DFT results

## Cd₃Pd₃P₂ (#6)
PET-OMAD-S (machine-learned potential) results
bulk modulus K: 103 GPa

## AlTlO₂ (#227)
DFT (LDA) results
theoretical band gap: 2.15 eV